First-principles data

Crystal & Symmetry & System & Method & Result \\
\hline
TiVRhGa & F-43m & (110) surface, 10.8 Å film & r2SCAN+D3(BJ)-ATM & density of states N(E) averaged over approximately EF ± 0.2 eV 0.310 states/eV per atom; spin polarization around the Fermi energy 63.93 %; maximum atom-resolved spin moment 2.422 Bohr magnetons \\
YZnPS & R3̄m, #166 & sheet, thickness 1 layer & HISS & calculated Eg^dir 2.384 eV; hole effective mass (harmonic mean over directions) 0.229 m0 \\